Calculated properties

GGA-PBEsol gives a (110) superlattice of rutile TiO2 and ZrO2 (1 and 1 cation planes in turn, stress-free, space group Pc, the ideal rutile cell's axes a ≤ b) (remark: the same calculation in PBEsol on the r2SCAN+rVV10 structure missed its lab check) an electronic contribution to the permittivity along a of 5.56, an ε∞ along b of 5.56 and a high-frequency relative permittivity parallel to the c axis of 6.36.
PBEsol on r2SCAN+rVV10 geometries gives CaTiO3 (perovskite) ((111) film at 0% biaxial strain, space group Pnma, pseudocubic axes a ≤ b ≤ c) (remark: this method missed its lab check; its symmetry isn't settled) an electronic contribution to the permittivity along a of 6.30, an ε∞ along b of 6.29 and a high-frequency relative permittivity parallel to the c axis of 6.29.
PBEsol on r2SCAN+rVV10 geometries gives Ba-doped SrTiO3 perovskite (1 Ba replacing Sr per 4 f.u.) (stress-free, space group Pm, pseudocubic axes a ≤ b ≤ c) (remark: this method missed its lab check; a lower form of the perovskite cell exists) an electronic contribution to the permittivity along a of 6.29, an ε∞ along b of 6.15 and a high-frequency relative permittivity parallel to the c axis of 6.15.
PBEsol on r2SCAN+rVV10 geometries gives a periodic stack of TiO2 and GeO2 (100) layers sharing one rutile lattice (m = 3 and n = 1 cation layers, stress σ = 0, SG P2/m, parent rutile basis) (remark: this method missed its lab check) an electronic contribution to the permittivity along a of 6.34, an ε∞ along b of 6.38 and a high-frequency relative permittivity parallel to the c axis of 7.85.
PBEsol on r2SCAN+rVV10 geometries gives LaAlO3 (perovskite) (stress-free, space group Imma, pseudocubic axes a ≤ b ≤ c) (remark: this method missed its lab check; its symmetry isn't settled) an electronic contribution to the permittivity along a of 4.78, an ε∞ along b of 4.82 and a high-frequency relative permittivity parallel to the c axis of 4.82.
DFT-LDA predicts that (Al, Sb) co-doped rutile TiO2 with 4 Al and 4 Sb on Ti sites in 8 formula units (lowest-energy configuration found, zero stress, space group P-421m, axes of the ideal rutile cell with a ≤ b) (remark: the same calculation in PBEsol on the r2SCAN+rVV10 structure missed its lab check) has an electronic contribution to the permittivity along a of 3.98, an ε∞ along b of 3.98 and a high-frequency relative permittivity parallel to the c axis of 4.24.
PBEsol on r2SCAN+rVV10 geometries predicts that Ruddlesden-Popper Sr5Ti4O13 ((001) film at -2% biaxial strain, space group Ccce, the ideal Ruddlesden-Popper cell's axes a ≤ b) (remark: this method missed its lab check) has an electronic contribution to the permittivity along a of 5.92, an ε∞ along b of 5.92 and a high-frequency relative permittivity parallel to the c axis of 5.60.
GGA-PBEsol gives beryllium-doped TiO2 anatase (1 Be in place of titanium and 1 vacant oxygen site in 12 formula units) (stress-free Cm phase, most stable arrangement tested, ideal anatase frame with a ≤ b) (remark: the same calculation in PBEsol on the r2SCAN+rVV10 structure missed its lab check) an electronic contribution to the permittivity along a of 6.14, an ε∞ along b of 5.90 and a high-frequency relative permittivity parallel to the c axis of 5.74.
GGA-PBEsol predicts that rutile TiO2 with 1 Sr for Ti and 1 O vacancy in 8 formula units (lowest arrangement found, stress-free, space group Cm, the ideal rutile cell's axes a ≤ b) (remark: the same calculation in PBEsol on the r2SCAN+rVV10 structure missed its lab check) has an electronic contribution to the permittivity along a of 5.20, an ε∞ along b of 5.20 and a high-frequency relative permittivity parallel to the c axis of 5.76.
GGA-PBEsol predicts that Sr3Ti2O7:Sn (Ruddlesden-Popper structure, 2 Sn in place of Ti per 2 f.u.) (lowest arrangement found, stress-free, space group P21/m, the ideal Ruddlesden-Popper cell's axes a ≤ b) (remark: the same calculation in PBEsol on the r2SCAN+rVV10 structure missed its lab check) has an electronic contribution to the permittivity along a of 4.62, an ε∞ along b of 4.62 and a high-frequency relative permittivity parallel to the c axis of 4.55.
GGA-PBEsol predicts that Ba-doped SrTiO3 perovskite (3 Ba replacing Sr per 4 f.u.) (lowest arrangement found, (001) film at 0% biaxial strain, space group Pm, pseudocubic axes a ≤ b) (remark: the same calculation in PBEsol on the r2SCAN+rVV10 structure missed its lab check; for one orientation of the dopants) has an electronic contribution to the permittivity along a of 6.06, an ε∞ along b of 6.06 and a high-frequency relative permittivity parallel to the c axis of 6.09.
GGA-PBEsol predicts that Ce-substituted anatase TiO2 (1 Ce on Ti sites per 8 formula units) (stress-free, space group Cm, the ideal anatase cell's axes a ≤ b) (remark: the same calculation in PBEsol on the r2SCAN+rVV10 structure missed its lab check; functionals give different space groups) has an electronic contribution to the permittivity along a of 6.78, an ε∞ along b of 6.49 and a high-frequency relative permittivity parallel to the c axis of 6.10.